monoclinic InO₈P₂Sb (#12) by DFT (r2SCAN) => me* 0.63 m₀
tetragonal AlNaSi (#129), -1% biaxial strain in the (001) plane by PET-OMat-S (machine-learned potential) (remark: without LO-TO splitting) => highest phonon wavenumber at q = 0 (without LO–TO splitting) 379 cm⁻¹